With PBEsol on r2SCAN+rVV10 geometries, we obtain for an unsupported 6-cation-layer HfO2 (100) slab cleaved from the monoclinic P21/c phase (with 3 H2O taken up on each face per 27 Å² cell) (remark: not checked against measurements) an energy relative to the bulk monoclinic (P21/c) phase and free H2O at 0 K of -140.7 meV per cation.
Calculations on a t-Hf0.5Zr0.5O2 (110) slab in vacuum (P42/nmc, 6 cation layers) (indexed on a 3.6 × 3.6 × 5.2 Å cell, Hf and Zr in alternate planes, with 4 H2O taken up on each face per 26 Å² cell) with PBEsol on r2SCAN+rVV10 geometries (remark: not checked against measurements) yield an energy relative to the bulk monoclinic (P21/c) phase and free H2O at 0 K of -218.2 meV per cation and an energy of the crystal that it was cut from relative to the bulk monoclinic (P21/c) phase of 106.6 meV per cation.
Calculations on a free-standing (-101) film of 8 cation layers cut from monoclinic (P21/c) ZrO2 (with 1 H2O taken up on each face per 35 Å² cell) with one-shot HSE06 on r2SCAN+rVV10 orbitals and geometries (remark: not checked against measurements) yield an energy relative to the bulk monoclinic (P21/c) phase and free H2O at 0 K of 163.7 meV per cation.